First-principles data

Q: What does SCAN give for Zr2AuGa3 (R-3m)?
A: The DOS near EF (about ±0.2 eV) is 0.491 states/eV per atom.

Q: What does DFT-HSE06 give for gamma-TiCu (P4/nmm) (under +0.75% shear between [001] and [100])?
A: The DOS near EF (about ±0.2 eV) is 0.438 states/eV per atom, the average Fermi velocity is 4.764 10⁵ m/s, the strain energy Es is 0.239 meV per atom and the shear stress τ is 0.642 GPa.

Task: estimate the DFT-PBEsol result for ordered LaP0.8As0.2 (Immm).
Answer: DOS near EF (about ±0.2 eV) 0.122 states/eV per atom

Q: What does DFT-PBEsol give for Nb6MoCo (Pmmm)?
A: The DOS near EF (about ±0.2 eV) is 0.766 states/eV per atom.

Q: What does OFR2 give for La3Sn4Ge2 (C2/m) (same cell size and shape as La3Al4Ge2)?
A: The DOS near EF (about ±0.2 eV) is 0.606 states/eV per atom.

Task: estimate the DFT-HSE06 result for Ca2MgHg4Ga3 (P-4m2).
Answer: DOS near EF (about ±0.2 eV) 0.333 states/eV per atom

Q: What does DFT-PBEsol give for RuPd3Ge2Si2 (P4mm) (+1.5% (001) biaxial strain)?
A: The DOS near EF (about ±0.2 eV) is 0.249 states/eV per atom, the spin polarization near EF is 21.51 %, the maximum local spin moment is 0.480 μ_B, the strain energy Es is 4.620 meV per atom and the average in-plane stress (tensile positive) is 3.550 GPa.

Q: What does WC give for cubic BaPbO3 (Pm-3m)?
A: The DOS near EF (about ±0.2 eV) is 0.446 states/eV per atom.

Q: What does DFT-HSE06 give for Sc3Rh2Pt (P4/mmm) (-3% (001) biaxial strain) (remark: doubtful: the k-mesh, or the interpolation on it, may be too coarse)?
A: The DOS near EF (about ±0.2 eV) is 0.387 states/eV per atom, the strain energy Es is 23.81 meV per atom and the average in-plane stress (tensile positive) is -0.708 GPa.

Task: estimate the MS-PBEl result for LuLiSn2 (P4/nmm).
Answer: DOS near EF (about ±0.2 eV) 0.501 states/eV per atom

Q: What does DFT-PBEsol give for Mn2CoMg (F-43m) (remark: not the ground state)?
A: The DOS near EF (about ±0.2 eV) is 0.741 states/eV per atom, the average Fermi velocity is 1.573 10⁵ m/s, the spin polarization near EF is 16.78 %, the modulus of rigidity (Hill average) is 26.91 GPa, the Hill Young's modulus EH is 75.46 GPa and the C11 is 138.7 GPa.

Task: estimate the r2SCAN+D3(BJ)-ATM result for Hf2ReS3Se3 (Cm) (+1% biaxial strain in the (001) plane).
Answer: DOS near EF (about ±0.2 eV) 0.165 states/eV per atom

Q: What does DFT (LDA) give for CoV (Pm-3m)?
A: The DOS near EF (about ±0.2 eV) is 1.538 states/eV per atom, the average Fermi velocity is 2.336 10⁵ m/s, the spin polarization near EF is 26.19 %, the maximum local spin moment is 0.977 μ_B, the magnetocrystalline anisotropy energy (positive for an easy axis) is 0.000 meV per atom and the Ku is 0.000 MJ/m³.

Task: estimate the DFT-r2SCAN result for W4Ru5Ag (C2/m).
Answer: DOS near EF (about ±0.2 eV) 0.574 states/eV per atom

Task: estimate the DFT-PBEsol result for Hf2ZrTi3Ge2Si (Amm2) (same cell size and shape as ZrNb2Ti3Ge2Si).
Answer: DOS near EF (about ±0.2 eV) 0.543 states/eV per atom

Task: estimate the LDA (VWN) result for PbP (P-3m1).
Answer: DOS near EF (about ±0.2 eV) 0.604 states/eV per atom and average Fermi velocity 7.319 10⁵ m/s

Q: What does DFT (LDA) give for CrAs2Se6 (R3) (remark: doubtful: the run may have ended in a false, metastable or unconverged electronic or spin state)?
A: The DOS near EF (about ±0.2 eV) is 1.091 states/eV per atom and the maximum local spin moment is 0.000 μ_B.

Task: estimate the DFT-PBEsol result for ScAg5As (P4/mmm).
Answer: DOS near EF (about ±0.2 eV) 0.530 states/eV per atom

Task: estimate the DFT-HSE06 result for GaAl2BP4 (Imm2).
Answer: DOS near EF (about ±0.2 eV) 0.141 states/eV per atom

Task: estimate the DFT-r2SCAN result for Mg4Pd3Cu (R-3m).
Answer: DOS near EF (about ±0.2 eV) 0.337 states/eV per atom, modulus of rigidity (Hill average) 30.95 GPa, Hill Young's modulus EH 83.84 GPa, C11 159.3 GPa, C12 71.66 GPa and C13 57.15 GPa

Q: What does BEEF-vdW give for FePd4Ni4 (I4/mmm) (+1.5% biaxial strain in the (110) plane)?
A: The DOS near EF (about ±0.2 eV) is 1.037 states/eV per atom, the spin polarization near EF is -72.06 % and the maximum local spin moment is 3.154 μ_B.

Task: estimate the TM result for Ti4FeAu3 (P4/mmm) (+1.5% biaxial strain in the (110) plane).
Answer: DOS near EF (about ±0.2 eV) 1.115 states/eV per atom

Task: estimate the EV93 result for ordered Hf0.2Zr0.8N (I4/mmm).
Answer: DOS near EF (about ±0.2 eV) 0.331 states/eV per atom

Task: estimate the DFT-r2SCAN result for UWN4 (P4/mmm) (+1.5% biaxial strain in the (001) plane, other dimensions held).
Answer: DOS near EF (about ±0.2 eV) 0.321 states/eV per atom, strain energy Es 11.38 meV per atom and average in-plane stress (tensile positive) 10.71 GPa